DFT results

| Compound | Symmetry | System | Theory | Result |
|---|---|---|---|---|
| marcasite-type ruthenium diantimonide | Pnnm | +1.5% (100) biaxial strain, out-of-plane dimension fixed | PET-OMat-S (machine-learned potential) | strain energy per atom 7.125 meV per atom; average in-plane normal stress (+ tensile, − compressive) 3.381 GPa |
| Ti2WHfSi4 | Pm | +2% isotropic strain within the (010) plane | r2SCAN | density of states N(E) averaged over approximately E_F ± 0.2 eV 0.475 states/eV per atom; strain energy per atom 9.589 meV per atom; average in-plane normal stress (+ tensile, − compressive) 5.086 GPa |